CdGe0.75Sn0.25As2 [I-42d, tetragonal], random-alloy phase / r2SCAN+rVV10 / average Sn–As bond length 2.60 angstrom / average Ge–As bond length 2.44 angstrom